compound; space group; theory; ΔHf [eV atom⁻¹]
Li2RhF; R-3m; r2SCAN; -1.6
Cu1 K1 La2 S3 Te1; Cmcm; r2SCAN; -1.8